We ran r2SCAN+rVV10 on the ligand transfer F* + SnCl4 → Cl* + SnFCl3, which hands Cl to a top Hf atom (originally bonded to 6 F) on amorphous HfF4 (1.39 nm² cell) (remark: one site of one small amorphous model) and found that its Cl-Hf separation at the saddle point (bond formed in the reaction) is 2.41 Å, its Sn-F separation at the saddle point (bond formed in the reaction) is 2.02 Å, its interatomic Sn-Cl distance in the activated complex (bond cleaved by the reaction) is 3.11 Å, its interatomic F-Hf distance in the activated complex (bond cleaved by the reaction) is 2.17 Å and its ω_imag at the TS, lower bound on its absolute value is 17 cm-1.